{"formula": "gaseous MoO2(OMe)2⁻", "case": "doublet, anion of: dimethoxodioxomolybdenum", "xc": "ωB97X-D3(BJ)", "q_Hirshfeld(Mo) [e]": 0.76, "Hirshfeld net atomic charge of each oxygen atom bonded only to the central molybdenum atom [e]": -0.52, "lowest net charge (Hirshfeld) on an individual methoxido ligand [e]": -0.39, "highest Hirshfeld charge on a methoxy ligand [e]": -0.34, "Hirshfeld spin population on the Mo atom": 0.80, "Hirshfeld spin density on each terminal O of the central Mo atom": 0.03}
{"formula": "gaseous MoO2S⁻", "case": "doublet, anion of: dioxosulfidomolybdenum", "xc": "ωB97X-D3(BJ)", "q_Hirshfeld(Mo) [e]": 0.55, "Hirshfeld charge q(O) per atom [e]": -0.49, "q_Hirshfeld(S) [e]": -0.57, "Hirshfeld spin population on the Mo atom": 1.00, "Hirshfeld spin population per O atom": 0.02, "Hirshfeld spin population on the S atom": -0.03}
{"formula": "gaseous MoCp2Br⁻", "case": "singlet, anion of: bromobis(cyclopentadienyl)molybdenum", "xc": "ωB97X-D3(BJ)", "q_Hirshfeld(Mo) [e]": 0.34, "charge on each cyclopentadienyl moiety by Hirshfeld partitioning [e]": -0.46, "q_Hirshfeld(Br) [e]": -0.42}